Formula  Space group  System  Method  Remark  Result
amorphous SiO2 with 4.1 OH per nm²  -  band of the O-C stretch of CH3 bonded to O (mixed with the Si-O stretch of O bonded to C and Si; the higher in wavenumber of 2 such; one mode per cell) at the reacting site after the step O-H* + SiPh(OMe)3 → O-SiPh(OMe)2* + MeOH, 1.5 nm² cell  r2SCAN+rVV10  such values missed their lab check in r2SCAN+rVV10; one small patch, and a learned potential made the glass; the product may have lower forms  vibrational frequency in the harmonic approximation 1106 1/cm
bare Mo(110)  -  band of the bend of CH bonded to two C and Mo (mixed with the C-C stretch of CH bonded to two C and Mo; the higher in wavenumber of 2 such; one mode per cell) at the reacting site before the step C5H5* + H* → CpH (earlier: CpH dissociates at a bond to H), 1.1 nm² cell  r2SCAN+rVV10  such values missed their lab check in r2SCAN+rVV10  vibrational frequency in the harmonic approximation 1354 1/cm
Ru(0001) surface with a (2×2) overlayer of O in hcp hollows at 0.25 ML coverage  -  band of the C-C stretch of CH bonded to two C and Pt (mixed with the bend of CH bonded to two C and Pt; the 3rd highest in wavenumber of 4 such; one mode per cell) at the reacting site after the step Pt(MeCp)Me3 → C9H15Pt* + H* (Pt(MeCp)Me3 dissociates at a C-H bond of the ring's methyl), 1.0 nm² surface cell  DFT (PBEsol)  such values missed their lab check in r2SCAN+rVV10; the product may have lower forms  vibrational frequency in the harmonic approximation 1283 1/cm
diamond-cubic Ge  Fd-3m  B on Ge's site next to Bi on Ge's site, at the measured lattice, charge 0, C3v symmetry, local vibrational mode: the 2nd highest of 2  r2SCAN meta-GGA  -  vibrational frequency in the harmonic approximation 465 1/cm; ω_harm (64-site cell, 1 k-point) 472 1/cm; harmonic local-mode frequency with boron-10 substituted for the defect's boron-11 atom 487 1/cm